Calculated properties

With rev-vdW-DF2, we obtain for decomposition of adsorbed AlH(CH3)2F to adsorbed AlH(CH3)F and adsorbed CH3 on Al/Ir-terminated IrAl(110) an Al-C separation at the saddle point for the dissociating bond of 3.39 Å, an imaginary frequency of the transition state (magnitude, rigid slab) of 197 cm^-1, a net adsorbate charge at the transition state from Bader analysis of -0.06 e and a zero-point energy contribution to the forward activation barrier of -0.08 eV.